SnSe in I4/mmm by DFT-LDA → density of states within about 0.2 eV of the Fermi level 0.195 states/eV per atom, mean Fermi velocity 5.035 10⁵ m/s
Ru3Co2 in I4/mmm, +2.4% uniaxial strain along [001] by PBEsol+DMFT → theoretical band gap 0.00 eV
CrB in P6₃/mmc, #194 by MS0 → density of states within about 0.2 eV of the Fermi level 0.675 states/eV per atom, mean Fermi velocity 2.891 10⁵ m/s
BaCuZn₂ in R3m, #160 by DFT-LDA → reflectance at 589 nm 69.72 %, refractive index at 589 nm 1.107, extinction coefficient at 589 nm 3.192, refractive index at 193 nm 0.732, extinction coefficient at 193 nm 1.436
Au₃Bi in I4/mmm, #139 by DFT (PBEsol) → density of states within about 0.2 eV of the Fermi level 0.424 states/eV per atom, mean Fermi velocity 6.717 10⁵ m/s
Cu₂AuGaSe₄ in I-42m, #121, +2% biaxial strain in the (100) plane, other dimensions held by r2SCAN meta-GGA → theoretical band gap 0.00 eV
B1 HfN, +2.4% uniaxial strain along [111], other dimensions held by TASK → density of states within about 0.2 eV of the Fermi level 0.290 states/eV per atom, mean Fermi velocity 11.22 10⁵ m/s
Hf3Se4Te2 in C2/m, at 2 GPa by HSE06+D3(BJ) → theoretical smallest direct gap 0.687 eV
Ba₂ZnAsBi in P2₁/m, #11, -2% biaxial strain in the (010) plane by HSE06 hybrid DFT → longest distance from Bi to its first shell of neighbours 2.801 Å, strain normal to the (010) plane 1.010 %
LaIBr in P21/m by rVV10 → density of states within about 0.2 eV of the Fermi level 0.754 states/eV per atom
AgAlSiTe₄ in I-4, #82, +2.4% uniaxial strain along [001] by r2SCAN meta-GGA → electron effective mass 0.51 m_e
Cr4Fe2PtNi3 in P4mm by MACE-MPA-0 (machine-learned potential) → volume 12.1 Å³/atom
CsCa₂BiO₅ in Immm, #71 by mBJ (remark: doubtful) → hole mass (harmonic mean over directions) 2.304 m_e
MnRh2WO8 in Cmmm, -3.6% biaxial strain in the (100) plane by PET-OMat-S (machine-learned potential) → energy relative to the unstrained cell 43.06 meV/atom, mean in-plane stress, positive in tension -16.59 GPa
TlSnSbBr₆ in P312, #149 by r2SCAN meta-GGA → hole mass (harmonic mean over directions) 0.626 m_e
C21H12OS2 in P2/c by r²SCAN+D3(BJ) (remark: without LO-TO splitting) → highest zone-center phonon 3213 cm-1
Ta6FeBi2 in P-62m by DFT (PBEsol) → density of states within about 0.2 eV of the Fermi level 0.672 states/eV per atom
SnW₃S₃Se₅ in P3m1, #156 by HSE06+D3(BJ) (remark: doubtful: so small a gap may close between the k-points) → theoretical band gap 0.05 eV
BaCoC₂O₆ in R-3m, #166, spins ferromagnetic by optB86b-vdW (remark: doubtful: it includes the strain energy of another functional's geometry) → formation energy -1.80 eV/atom
Y₂TiAg₆ in P6/mmm, #191 by MACE-MPA-0 (machine-learned potential) → elastic constant C44 24.28 GPa, Poisson's ratio (Hill average) 0.329, longitudinal speed of sound in a polycrystal 3.805 km/s, transverse speed of sound in a polycrystal 1.921 km/s, elastic Debye temperature 232.4 K
Cu₂TiSe₂Te in Imm2, #44, +3% biaxial strain in the (001) plane, other dimensions held by DFT-LDA → electron effective mass 1.06 m_e
Hf₄Fe₃Co in Pmmm, #47 by PBEsol+DMFT → largest lasting moment of a d shell in the paramagnet 0.437 μB, largest instantaneous moment of a d shell 1.654 μB, mass enhancement of the quasiparticles 1.527
ZrSe2O6 in P-3m1, -3% biaxial strain in the (0001) plane by r2SCAN meta-GGA → theoretical smallest direct gap 4.351 eV
Hf3Rh2AuAl3 in P-62m by HSE06 hybrid DFT → density of states within about 0.2 eV of the Fermi level 0.136 states/eV per atom
wurtzite HgS by HSE03 → theoretical smallest direct gap 0.284 eV [observed: HgS (P3121): band gap = 2.1 eV (red form)]
ordered Sn₂BTe₀.₅Se₀.₅ in P-6m2, #187 by PET-MAD-S 1.6 (machine-learned potential) → volume 20.8 Å³/atom
Mo₃Co₃Cu in R3m, #160, at 16 GPa by DFT (PBEsol) → change in volume -5.952 %
MoSe₂ in P-6m2, #187 by SOGGA11 → hole mass (harmonic mean over directions) 1.216 m_e [observed: MoSe2 (phase not stated): hole mass = 0.75 m_e (monolayer, spin-resolved, heavier of two spin-split valence bands)]
ordered Cd₀.₂₅Hg₀.₅Zn₀.₂₅S in P3m1, #156 by SevenNet-l3i5 (machine-learned potential) → shear modulus (Hill average) 15.40 GPa, Young's modulus (Hill average) 42.18 GPa, elastic constant C11 72.58 GPa, elastic constant C12 45.32 GPa, elastic constant C13 38.71 GPa, elastic constant C33 94.68 GPa
InGaAl₄Sb₄P₂ in Cm, #8 by PET-OMAD-S (machine-learned potential) → bulk modulus 56 GPa
ordered In₀.₆Al₀.₄P₀.₆Sb₀.₄ in Imm2, #44, on the lattice of In3Al2As3Sb2 by DFT (PBEsol) → onset of strong absorption (10 per μm) 1.669 eV, reflectance at 589 nm 41.39 %, refractive index at 589 nm 4.288, extinction coefficient at 589 nm 1.142, refractive index at 193 nm 0.882, extinction coefficient at 193 nm 2.224
CaF2 in Fm-3m, -0.5% uniaxial strain along [111] by DFT (PBEsol) → hole mass (harmonic mean over directions) 1.983 m_e, energy relative to the unstrained cell 0.099 meV/atom, uniaxial stress, positive in tension -0.443 GPa